Crystal; Space group; System; Theory; Remark; Total magnetic moment per atom [μB/atom]; measured
Sc10CrBi5; I422; -; DFT-PBE; -; 0.01; -
RbCuAlN2; P-4m2; +1% biaxial strain parallel to (001); AM05; -; 0.07; -
Cr2F3Cl3; -; sheet, +0.8% uniaxial strain in its plane, at right angles to a shortest lattice vector; DFT-PBE; -; 0.75; -
HfTi2VO8; Cmmm; -; DFT (r2SCAN); -; 0.08; -
CoCuAg2; P4/mmm; -; DFT (LDA); -; 0.40; -
W4VN5; I4/m; at 4.5 GPa; BLYP; doubtful; 0.22; -
Co3Sn2S2; R-3m; +1% biaxial strain in the (0001) plane; hybrid DFT (HSE06); -; 0.14; unstrained Co3Sn2S2 (shandite, R-3m): saturation moment per atom = 0.124 μB (single crystal)
Rb3MgNi2F9; P63/mmc; -; PBE+U; -; 0.27; -
NiFe2; Fm-3m; -; DFT-PBE; -; 2.16; -
FeCoMn2B4; Pm; -; DFT (r2SCAN); -; 0.68; -
MnVO3; R3c; -; DFT-PBEsol; -; 0.00; -
FeNiO2; C2/m; -; PBE+U; -; 0.00; -
KMnS2; C2/c; -0.8% uniaxial strain along [100]; DFT-PBEsol; -; 0.50; -
RbSi3VO9; P-6c2; -; DFT (r2SCAN); -; 0.00; -
AuMnSb; I-4m2; same cell size and shape as CuMnSb; AM05; -; 0.00; -
LaYCr2O6; P4/mmm; -; DFT-PBE; not the ground state; 0.60; -
Na2Li4Cr2O7; C2; -; PBE+U; -; 0.27; -
Fe4N; Pm-3m; -; vdW-DF-C09; -; 1.72; saturation moment per atom = 1.8 μB (approximate, magnetometer)
Ba5V3Mn2O15; P-3m1; -; DFT (r2SCAN); -; 0.36; -
Sr2SiMnO6; P-3m1; -; DFT-PBE; not the ground state; 0.30; -
AgCo; P-6m2; -; AM05; -; 0.83; -
ordered Mo0.5W0.5FeGa2Ge2; I-42m; -; DFT (LDA); -; 0.33; -
CrVS4; P-6m2; -; PBE+D3(BJ); -; 0.11; -
half-Heusler CoMnSb; F-43m; -; DFT-PBEsol; -; 1.00; saturation moment per atom = 1.4 μB (C1b)
Sr2RuSnO6; P4/mmm; -; DFT-PBE; not the ground state; 0.19; -
Ba2Mn2Sb2O; P63/mmc; on the lattice of Ba2Mn2Bi2O; DFT-PBE; -; 1.38; -
Co2Ag3Cu; P2/m; -; DFT (LDA); -; 0.58; -
Fe2Co3Ni3; P4mm; [001] axis strained by +1%, remaining dimensions unchanged; DFT-PBEsol; -; 1.49; -
TiAl3O6; R3; -; DFT-PBE; -; 0.10; -
CoB2Si12; Imma; -; DFT-PBE; -; 0.00; -
FePd3Cu3Al; P-4m2; -; DFT-PBEsol; -; 0.45; -
FeMn3O7; R-3; -; PBE+U; -; 0.46; -